First-principles data

At the r²SCAN level, Co4FeSi2Ti (R-3m, rhombohedral) shows a maximum magnetic moment on an individual atom of 3.07 μB, a magnetic polarization J of 1.03 T, a magnitude of the spin polarization at the Fermi level of 100 % and an energy by which FM order is favored over the best competing order of 53.7 meV per magnetic atom. According to r²SCAN, K3FeAs2 (Ibam) has a maximum magnetic moment on an individual atom of 3.38 μB, a magnetic polarization J of 0.00 T and an energy by which FM order is favored over the best competing order of -381 meV per magnetic atom. According to GGA-PBE, Na2AlCrO4 (Pmc21) has a maximum magnetic moment on an individual atom of 2.36 μB, a magnetic polarization J of 0.00 T and an energy by which FM order is favored over the best competing order of -52 meV per magnetic atom. At the r2SCAN+U level, AuCl8FeLi4 (Cmmm, orthorhombic) shows a maximum magnetic moment on an individual atom of 4.02 μB, a magnetic polarization J of 0.00 T and an energy by which FM order is favored over the best competing order of -10.7 meV per magnetic atom.